Calculated properties

Calculations on Ba2SiS4 (Pnma, no. 62) with DFT (r2SCAN) yield a volume of 26.5 Å³/atom.
With r2SCAN+rVV10, we obtain for FeSrC (P4/nmm, no. 129) a volume of 18.1 Å³/atom.
With r2SCAN+rVV10, we obtain for Sn2K2S5 (C2/c, no. 15) a volume of 26.1 Å³/atom.
Calculations on Fe4CoZnO8 (F-43m, no. 216) with hybrid DFT (HSE06) yield a volume of 10.7 Å³/atom.